First-principles data

Within PBEsol, diffusion of the pair of substitutional S and a vacancy on Ni sites along the (101) twin boundary in MnP-type NiSi (remark: not checked against measurements) is found to have a segregation energy referenced to the identical defect in bulk NiSi (negative values favor segregation) of -1.66 eV.